Computed values

- Ti5Ni7Rh2In5 [C2], NSP calculation: r2SCAN meta-GGA formation energy -0.4 eV per atom
- AgBaLaTe3 [Cmcm]: DFT (PBE) formation energy -1.3 eV per atom